Calculated properties

* RhGe contact to GaN(000$\bar{1}$): r²SCAN interface energy 1.54 J/m²
* Sn contact to Ge(110): r²SCAN interface energy 0.45 J/m²
* HfSi$_{2}$ contact to AlP(001): r²SCAN interface energy 0.44 J/m²
* Pd$_{2}$Si contact to 4H-SiC(000$\bar{1}$): r²SCAN interface energy 1.85 J/m²
* Pt$_{2}$Si contact to β-Ga$_{2}$O$_{3}$(100): r²SCAN interface energy 0.40 J/m²
* Sc$_{3}$Si$_{5}$ contact to Si(001), with S segregated at the interface: r²SCAN interface energy 0.64 J/m²
* V3B2 on AlGaN2(0001): r²SCAN interface energy 1.63 J/m²
* NbGa$_{3}$ contact to Ge(111): r²SCAN interface energy 1.05 J/m²
* ScGa$_{3}$ contact to β-Ga$_{2}$O$_{3}$(100): r²SCAN interface energy -2.23 J/m²
* GdB6 on Ga2AsSb(001): r²SCAN interface energy 0.67 J/m²
* ZrCu$_{5}$ contact to GaN(000$\bar{1}$): r²SCAN interface energy 0.64 J/m²
* Pt2Ga3 on ZnO(000-1): r²SCAN interface energy 1.00 J/m²
* TaGe$_{2}$ contact to 4H-SiC(000$\bar{1}$): r²SCAN interface energy 2.33 J/m²
* Pt$_{3}$Si contact to GaN(10$\bar{1}$0): r²SCAN interface energy 0.84 J/m²
* NiBi$_{2}$ contact to 6H-SiC(000$\bar{1}$): r²SCAN interface energy 0.94 J/m²
* Cd contact to c-BN(001): r²SCAN interface energy 5.06 J/m²